compound & space group & system & functional & result \\
\hline
AgFeSnSe4 & Imma & -1% biaxial strain in the (001) plane & HSEsol & largest spin moment on one atom 1.344 μB \\
rhombohedral MnCr$_2$SiSe$_6$ & #146 & (0001) in-plane biaxial strain of +2% & HSE06 & largest spin moment on one atom 4.557 μB; energy relative to the unstrained cell 7.195 meV/atom; mean in-plane stress, positive in tension 2.769 GPa \\
rhombohedral NiGeO$_3$ & #148 & lattice fixed to that of NiTiO$_3$ & r2SCAN & largest spin moment on one atom 1.686 μB \\
rhombohedral ZnIrF$_6$ & #148 & - & HSE06 & largest spin moment on one atom 0.631 μB \\